Simulation summary

TiPbO3 (P4mm) (+0.75% isotropic strain within the (001) plane) was studied in PBEsol on HSE06 bands with spin–orbit coupling, where its μ_p at 300 K (isotropic average) equals 87.18 cm² V⁻¹ s⁻¹, its average hole mobility in the strained plane at 300 K equals 108.2 cm² V⁻¹ s⁻¹ and its hole drift mobility perpendicular to the plane of strain (T = 300 K) equals 45.24 cm² V⁻¹ s⁻¹.